According to PBEsol + dilute-defect thermodynamics, tetragonal Al3Hf (I4/mmm) (tetragonal D0_22, Hf excess of 0.2 at.%) (remark: the same calculation in r2SCAN missed its lab check on diffusion in compounds) has a c-axis effective activation energy for diffusion mediated by Al vacancies at 300 °C, E_f + E_m of 3.13 eV, an E_a = E_f + E_m for diffusion along [001] mediated by Al antisite-vacancy pairs at 300 °C, effective value of 9.95 eV, an E_a = E_f + E_m for diffusion along [001] mediated by Hf antisite-vacancy pairs at 300 °C, effective value of 3.32 eV and a c-axis effective activation energy for diffusion mediated by Al interstitials at 300 °C, E_f + E_m of 2.73 eV.